First-principles data

We ran r2SCAN on BiZrO4 (space group P-1) (element: Bi) and found that its mean Bi 4f7/2 core-level shift due to screening is 1.11 eV.